First-principles data

α-cristobalite SiO2(101) with 4.9 single silanols per nm², band of the bend of OH bonded to Si (the 2nd highest in wavenumber of 3 such; one mode per cell) at the reacting site before the step Mg-O-H* + HfCl4 → Mg-O-HfCl3* + HCl (earlier: MgCp2 binds at O-H and loses Cp as CpH, then H2O replaces the grafted group's Cp with OH, releasing CpH), 1.6 nm² cell; r2SCAN+rVV10 (remark: not checked against measurements; other bonds also changed, which the equation doesn't show); infrared intensity I⊥ (per cell, field perpendicular to the surface plane) 8.0 km/mol
clean Si(001)-(2×1) surface, band of the antisymmetric P-H stretch of PH2 bonded to Ge (one mode per cell) at the reacting site after the step PH3(g) → PH2* + H* (at the two atoms of one dimer (bare Ge and bare Ge)), in-plane cell area of 2.4 nm²; r2SCAN+rVV10 (remark: not checked against measurements; the product may have lower forms); infrared intensity I⊥ (per cell, field perpendicular to the surface plane) 2.4 km/mol
NH2/NH-terminated β-Si3N4(0001) (6.0 NH2 nm⁻², 6.0 NH nm⁻²), band of the wag of NH2 bonded to Hf and Si (mixed with the twist of NH2 bonded to Hf and Si; the highest in wavenumber of 3 such; one mode per cell) at the reacting site before the step N-H* + N-HfCl3* → (N)2HfCl2* + HCl (earlier: HfCl4 binds at N-H and loses Cl as HCl), in-plane cell area of 1.5 nm²; GGA-PBEsol (remark: not checked against measurements; rough, from few k-points); infrared intensity per cell, sum of the two in-plane polarizations 68 km/mol
amorphous InGaZnO4 with 6.9 OH per nm², band of the O-H stretch of hydrogen-bonded OH bonded to Si (one mode per cell) at the reacting site after the step O-SiH3* + H2O → O-SiH2(OH)* + H2 (earlier: SiH3(NiPr2) binds at O-H and loses NiPr2 as HNiPr2), 1.2 nm² cell; GGA-PBEsol (remark: not checked against measurements; one small patch, and a learned potential made the glass; the product may have lower forms; rough, from few k-points); infrared intensity per cell, sum of the two in-plane polarizations 3000 km/mol